Computed values

gaseous Mo(NH2)2 (name: diamidomolybdenum) was studied in ωB97M-V//ωB97X-D3(BJ), where its Mo 5s AO contribution to the ionized MO (vertical ionization) equals 41 %, its Mo 4d AO contribution to the ionized MO (vertical ionization) equals 38 %, its N 2p AO contribution to the ionized MO (vertical ionization) equals 16 %, its fraction of the vertically ionized orbital outside the occupied free-atom shells equals 6 % and its r.m.s. radius of the orbital that loses an electron on vertical ionisation equals 1.7 Å.